Computed values

Task: estimate the r²SCAN result for the Sr2Pb2EuCu3O8(001) surface in P4/mmm (terminated by half a plane of Cu over PbO).
Answer: work function 4.1 eV

Task: estimate the r²SCAN result for the La5O2NS4(001) surface in C2/m (terminated by half a plane of S over S and La and, on the other side, terminated by half a plane of S over LaS).
Answer: avg. surface energy γ_s 0.67 J/m² and mean direction-averaged surface stress (tensile positive) 0.4 N/m

Task: estimate the HSE06 result for the Y_Ca–H_i complex in alpha-CaF2.
Answer: metastable transition level ε(+1/0) measured from the VBM 5.01 eV and metastable transition level ε(+1/0) measured down from the CBM 4.44 eV

Q: What does r²SCAN with HSE06 band edges give for the V_O defect in La4Si2O7Se3 in I4_1/amd (site 16h at 0 0.03 0.17) (remark: further charges may be stable)?
A: The emission linewidth at room temperature for hole capture by the +1 charge state is 0.45 eV.

Q: What does r²SCAN+rVV10 give for the La6Bi5Te(10-1) surface in C2/m (terminated by La6Bi5Te over La6Bi5Te)?
A: The E_surf is 0.6 J/m².

Task: estimate the r²SCAN result for the Ba3NF3(10-1) surface in P2_1/m (terminated by F over F and Ba, from the bulk band edges).
Answer: ionisation energy 2.7 eV

Q: What does r²SCAN+rVV10 give for Y6C2O in C2/m?
A: The net magnetisation M of the isolated layer is 3.34 μB per formula unit, the monolayer thickness excluding van der Waals radii is 2.84 Å, the layer strain upon isolation from the bulk is -1.1 %, the d_interlayer (bulk) is 5.95 Å and the shortest interlayer contact is 3.81 Å.

Task: estimate the HSE06 result for Ti on W's site in 2H-WSe2 in P63/mmc (remark: shallow levels aren't counted).
Answer: maximum stable charge 0 e and min. stable charge state -2 e